Al at the Σ11 (113)[1-10] symmetric tilt grain boundary in bcc Mo, substituting on the most open Mo site, one solute atom per 0.99 nm²
functional: r²SCAN
remark: this method missed its lab check
segregation energy from a substitutional site in bulk Mo (negative if bound): -0.17 eV